Calculated properties

La2Y4Sn3O2 (I4/mmm), neutral yttrium antisite on the tin site (8-fold site), 33-atom cell, μ_i = μ_i(pure element); r²SCAN+D3(BJ)-ATM; formation enthalpy 6.2 eV
Hf2Zn3In (Fmmm), neutral hafnium antisite on the indium site, 36-atom host supercell; r²SCAN+rVV10+SOC; average DOS within approximately ±0.4 eV of the Fermi level 0.475 states/eV per atom
Mg2SnSiAs4 (I-4), (100) surface, 15.0 Å film; DFT-LDA; ionisation energy 4.8 eV
InGa2Al2Sb5 (Cm); HISS (remark: doubtful); conduction-band effective mass 0.17 m₀
TiVN (P3m1); optB88-vdW; average DOS within approximately ±0.2 eV of the Fermi level 0.415 states/eV per atom; average v_F 2.210 10⁵ m/s
Ti3W3Al2 (R32), Ta substituting for W, 1 in 12; OFR2; average DOS within approximately ±0.4 eV of the Fermi level 1.043 states/eV per atom
Y2Ir3Ga (R-3m), neutral Ga-on-Ir antisite, 24-atom cell, from the pure elements; r²SCAN+D3(BJ)-ATM; formation enthalpy 0.4 eV
AgIn5Sb (I4mm), (100)-oriented surface, 8.2 Å thick; HSE06 hybrid DFT (remark: doubtful: it includes the strain energy of another functional's geometry); surface energy per unit area 0.4 J m⁻²